Computed values

## La3GaTe6 (No. 36)
r2SCAN meta-GGA results
formation energy: -1.49 eV/atom

## Fe5Pt3 (No. 65)
r2SCAN meta-GGA results
formation energy: -0.24 eV/atom

## Ti2FeCo3GaGe (Cmme)
r2SCAN meta-GGA results
volume: 12.2 Å³/atom

## NaAcOTe (No. 129)
r2SCAN meta-GGA results
electronic permittivity by r2SCAN: 5.14

## cubic K2Sn2O3
an optimally tuned hybrid with spin-orbit coupling results
calculated band gap: 2.42 eV

## NaNbO3 (R3c), interstitial H
r2SCAN, against HSE06's band edges results
defect's donor level, below the conduction-band bottom: 0.24 eV
defect's acceptor level, above the valence-band top: 4.06 eV
defect's deepest level, from the nearer band edge: 0.24 eV
formation energy of interstitial H⁺ at the valence-band top, from H2 gas: -2.23 eV

## SrCa2Te2I2 (No. 166)
r2SCAN meta-GGA results
magnetic moment: 0.00 μB/atom

## galena (PbS) (No. 225)
r2SCAN+rVV10 results
formation energy: -0.67 eV/atom
expt.: formation enthalpy -100 kJ/mol (298 K)

## Cu3Cr2IrO6 (No. 12)
r2SCAN+U results
remark: the magnetic order is undecided
largest atomic moment: 2.47 μB
magnetisation: 0.52 T
lead of parallel spins over the best other order: 0.0 meV per magnetic atom

## Ba6Lu2Al4O15 (P2/c)
r2SCAN meta-GGA results
bulk modulus: 107 GPa

## cubic LaCuO3
r2SCAN+U+rVV10 results
bulk modulus: 198 GPa

## Mn8Sb15AsO33 (Pm)
r2SCAN+U results
formation energy: -1.64 eV/atom

## NaAu4In2 (No. 139)
MS2 results
volume: 19.9 Å³/atom

## AlSb (No. 186)
r2SCAN meta-GGA results
density: 4.19 g/cm³
energy above competing phases: -268 meV/atom
cohesive energy: 3.34 eV/atom
expt.: AlSb (F-43m): density 4.28 g/cm³, cohesive energy 3.6 eV per atom (enthalpy of atomisation)

## Li8Ag31AuF40 (P1)
r2SCAN meta-GGA results
shear modulus: 16 GPa
Young's modulus: 45 GPa

## tetragonal AgGaS2
r2SCAN+rVV10 results
formation energy: -0.62 eV/atom
expt.: formation enthalpy -302.8 kJ/mol (298 K, EMF)

## NaSbO2(OH)2 (No. 14)
r2SCAN+rVV10 results
shear modulus: 59 GPa
Young's modulus: 143 GPa

## CdGaAlSiP4 (No. 82)
r2SCAN meta-GGA results
density: 3.60 g/cm³
energy above competing phases: 40 meV/atom
cohesive energy: 3.64 eV/atom

## AgCdZnTe3 (No. 12), (010) face
r2SCAN+rVV10 results
surface energy: 0.36 J/m2

## WSiS4 (No. 29)
HSE06+D3 results
formation energy: -0.78 eV/atom

## Rb2W2O7 (No. 15)
r2SCAN meta-GGA results
magnetic moment: 0.00 μB/atom

## TiTc2N4 (Pnnm)
r2SCAN meta-GGA results
density: 6.82 g/cm³
energy above competing phases: 139 meV/atom
cohesive energy: 5.71 eV/atom
states at Fermi level: 0.51 per eV per atom

## BaCuInS3 (No. 33)
r2SCAN+rVV10 results
density: 4.71 g/cm³
energy above competing phases: 77 meV/atom
cohesive energy: 4.22 eV/atom

## AgBeGaTe3 (No. 8)
r2SCAN+rVV10 results
shear modulus: 23 GPa
Young's modulus: 60 GPa